Computed values

r²SCAN+rVV10 run on non-crystalline Al0.92Hf0.08O0.62N0.62 (remark: a learned potential made the glass) finished: mean Born effective charge of aluminum = 2.67 e, mean Born effective charge of hafnium = 4.18 e, mean Born effective charge of nitrogen = -2.43 e, mean Born effective charge of oxygen = -2.10 e
r²SCAN+rVV10 run on non-crystalline Se42S24Ge23Sb11 (remark: a learned potential made the glass) finished: mean Born effective charge of germanium = 2.57 e, mean Born effective charge of sulfur = -1.56 e, mean Born effective charge of antimony = 2.74 e, mean Born effective charge of selenium = -1.21 e
r²SCAN+rVV10 run on non-crystalline SiO2-Al2O3-TiO2 (molar ratio 71.1:11.1:17.8) (remark: a learned potential made the glass) finished: mean Born effective charge of aluminum = 2.78 e, mean Born effective charge of oxygen = -1.76 e, mean Born effective charge of silicon = 3.38 e, mean Born effective charge of titanium = 3.82 e
r²SCAN+rVV10 run on non-crystalline Ge39Te33Se28 (remark: a learned potential made the glass) finished: mean Born effective charge of germanium = 2.18 e, mean Born effective charge of selenium = -1.83 e, mean Born effective charge of tellurium = -1.02 e
r²SCAN+rVV10 run on amorphous Si60B32Zr8 oxide (remark: a learned potential made the glass) finished: mean Born effective charge of boron = 2.27 e, mean Born effective charge of oxygen = -1.65 e, mean Born effective charge of silicon = 3.29 e, mean Born effective charge of zirconium = 4.13 e
r²SCAN+rVV10 run on non-crystalline GeO2-TiO2 (39 mol% TiO2, balance GeO2) (remark: a learned potential made the glass) finished: mean Born effective charge of germanium = 3.70 e, mean Born effective charge of oxygen = -1.98 e, mean Born effective charge of titanium = 4.45 e
r²SCAN+rVV10 run on non-crystalline C0.5Si0.5 (2.539 g/cm3) (remark: a learned potential made the glass; the glass is under strong stress) finished: mean Born effective charge of carbon = -2.66 e, mean Born effective charge of silicon = 2.66 e
r²SCAN+rVV10 run on non-crystalline SiO2-B2O3-P2O5 (molar ratio 66.7:26.7:6.7) (remark: a learned potential made the glass) finished: mean Born effective charge of boron = 2.23 e, mean Born effective charge of oxygen = -1.55 e, mean Born effective charge of phosphorus = 3.44 e, mean Born effective charge of silicon = 3.28 e
r²SCAN+rVV10 run on amorphous Zr57Al33Hf10 oxide (remark: a learned potential made the glass) finished: mean Born effective charge of aluminum = 3.03 e, mean Born effective charge of hafnium = 4.98 e, mean Born effective charge of oxygen = -2.35 e, mean Born effective charge of zirconium = 4.96 e
r²SCAN+rVV10 run on amorphous Si70Ge30 oxide (remark: a learned potential made the glass; the cells have voids) finished: mean Born effective charge of germanium = 3.19 e, mean Born effective charge of oxygen = -1.62 e, mean Born effective charge of silicon = 3.25 e
r²SCAN+rVV10 run on amorphous Si60Mg40 oxynitride with 46% N (remark: a learned potential made the glass) finished: mean Born effective charge of magnesium = 2.06 e, mean Born effective charge of nitrogen = -2.22 e, mean Born effective charge of oxygen = -1.90 e, mean Born effective charge of silicon = 3.07 e
r²SCAN+rVV10 run on non-crystalline Si0.94B0.06O1.09N0.59 (remark: a learned potential made the glass; the cells have voids) finished: mean Born effective charge of boron = 2.03 e, mean Born effective charge of nitrogen = -2.08 e, mean Born effective charge of oxygen = -1.76 e, mean Born effective charge of silicon = 3.20 e
r²SCAN+rVV10 run on amorphous Zn50Hf25Mg25 oxide (remark: a learned potential made the glass) finished: mean Born effective charge of hafnium = 4.66 e, mean Born effective charge of magnesium = 2.06 e, mean Born effective charge of oxygen = -2.17 e, mean Born effective charge of zinc = 2.07 e
r²SCAN+rVV10 run on non-crystalline Zr0.95La0.05O1.44N0.36 (remark: a learned potential made the glass) finished: mean Born effective charge of lanthanum = 4.39 e, mean Born effective charge of nitrogen = -3.36 e, mean Born effective charge of oxygen = -2.69 e, mean Born effective charge of zirconium = 5.09 e
r²SCAN+rVV10 run on non-crystalline La2O3-TiO2-ZrO2-Ta2O5 (molar ratio 44.4:37:14.8:3.7) (remark: a learned potential made the glass) finished: mean Born effective charge of lanthanum = 4.22 e, mean Born effective charge of oxygen = -2.54 e, mean Born effective charge of tantalum = 5.79 e, mean Born effective charge of titanium = 4.24 e, mean Born effective charge of zirconium = 4.99 e
r²SCAN+rVV10 run on non-crystalline HfO2-ZrO2-Ta2O5-SiO2 (molar ratio 61.6:24.9:8.1:5.4) (remark: a learned potential made the glass) finished: mean Born effective charge of hafnium = 5.10 e, mean Born effective charge of oxygen = -2.49 e, mean Born effective charge of silicon = 3.59 e, mean Born effective charge of tantalum = 5.99 e, mean Born effective charge of zirconium = 5.17 e
r²SCAN+rVV10 run on non-crystalline S48Ge32Te20 (remark: a learned potential made the glass) finished: mean Born effective charge of germanium = 2.54 e, mean Born effective charge of sulfur = -1.58 e, mean Born effective charge of tellurium = -0.29 e
r²SCAN+rVV10 run on amorphous Si-Al-O-N (cation ratio Si:Al = 93:7, N/(N+O) = 0.72) (remark: a learned potential made the glass) finished: mean Born effective charge of aluminum = 2.76 e, mean Born effective charge of nitrogen = -2.34 e, mean Born effective charge of oxygen = -1.99 e, mean Born effective charge of silicon = 3.28 e
r²SCAN+rVV10 run on non-crystalline Al2O3-SiO2-CaO (molar ratio 38.9:31.9:29.2) (remark: a learned potential made the glass) finished: mean Born effective charge of aluminum = 2.62 e, mean Born effective charge of calcium = 2.36 e, mean Born effective charge of oxygen = -1.77 e, mean Born effective charge of silicon = 3.05 e
r²SCAN+rVV10 run on non-crystalline Te39Se38Sb23 (remark: a learned potential made the glass) finished: mean Born effective charge of antimony = 3.57 e, mean Born effective charge of selenium = -2.18 e, mean Born effective charge of tellurium = 0.02 e
r²SCAN+rVV10 run on non-crystalline Si0.66Ca0.34O0.53N0.76 (remark: a learned potential made the glass) finished: mean Born effective charge of calcium = 2.41 e, mean Born effective charge of nitrogen = -2.34 e, mean Born effective charge of oxygen = -2.01 e, mean Born effective charge of silicon = 3.05 e
r²SCAN+rVV10 run on amorphous Hf57Si35Sr8 oxide (remark: a learned potential made the glass) finished: mean Born effective charge of hafnium = 4.70 e, mean Born effective charge of oxygen = -2.14 e, mean Born effective charge of silicon = 3.48 e, mean Born effective charge of strontium = 2.62 e
r²SCAN+rVV10 run on non-crystalline Si0.65Al0.23Ba0.12O1.31N0.31 (remark: a learned potential made the glass) finished: mean Born effective charge of aluminum = 2.72 e, mean Born effective charge of barium = 2.65 e, mean Born effective charge of nitrogen = -2.05 e, mean Born effective charge of oxygen = -1.79 e, mean Born effective charge of silicon = 3.10 e
r²SCAN+rVV10 run on amorphous La50Ta50 oxide (remark: a learned potential made the glass) finished: mean Born effective charge of lanthanum = 4.34 e, mean Born effective charge of oxygen = -2.48 e, mean Born effective charge of tantalum = 5.56 e
r²SCAN+rVV10 run on non-crystalline SiO2-B2O3-ZnO (molar ratio 58.3:14.3:27.4) (remark: a learned potential made the glass; the cells have voids) finished: mean Born effective charge of boron = 2.20 e, mean Born effective charge of oxygen = -1.63 e, mean Born effective charge of silicon = 3.24 e, mean Born effective charge of zinc = 1.96 e
r²SCAN+rVV10 run on non-crystalline HfO2-Ta2O5-Al2O3-ZrO2 (molar ratio 47.1:19:11.8:22.2) (remark: a learned potential made the glass) finished: mean Born effective charge of aluminum = 3.06 e, mean Born effective charge of hafnium = 5.12 e, mean Born effective charge of oxygen = -2.41 e, mean Born effective charge of tantalum = 5.81 e, mean Born effective charge of zirconium = 5.18 e
r²SCAN+rVV10 run on non-crystalline Si0.95Al0.05O0.75N0.82 (remark: a learned potential made the glass) finished: mean Born effective charge of aluminum = 2.76 e, mean Born effective charge of nitrogen = -2.22 e, mean Born effective charge of oxygen = -1.86 e, mean Born effective charge of silicon = 3.24 e
r²SCAN+rVV10 run on non-crystalline Se51Ge27As22 (remark: a learned potential made the glass) finished: mean Born effective charge of arsenic = 0.58 e, mean Born effective charge of germanium = 2.20 e, mean Born effective charge of selenium = -1.41 e
r²SCAN+rVV10 run on non-crystalline Ta2O5-GeO2-BaO (molar ratio 50.4:36.1:13.5) (remark: a learned potential made the glass) finished: mean Born effective charge of barium = 2.88 e, mean Born effective charge of germanium = 3.81 e, mean Born effective charge of oxygen = -2.31 e, mean Born effective charge of tantalum = 5.95 e
r²SCAN+rVV10 run on amorphous As32Ge18Se31S19 (remark: a learned potential made the glass) finished: mean Born effective charge of arsenic = 0.70 e, mean Born effective charge of germanium = 2.44 e, mean Born effective charge of sulfur = -1.50 e, mean Born effective charge of selenium = -1.24 e
r²SCAN+rVV10 run on non-crystalline Nb2O5-La2O3-SiO2 (molar ratio 68.2:18.7:13.1) (remark: a learned potential made the glass) finished: mean Born effective charge of lanthanum = 4.55 e, mean Born effective charge of niobium = 5.80 e, mean Born effective charge of oxygen = -2.40 e, mean Born effective charge of silicon = 3.99 e
r²SCAN+rVV10 run on non-crystalline Zr0.61Al0.39O0.83N0.65 (remark: a learned potential made the glass) finished: mean Born effective charge of aluminum = 2.88 e, mean Born effective charge of nitrogen = -3.06 e, mean Born effective charge of oxygen = -2.50 e, mean Born effective charge of zirconium = 4.83 e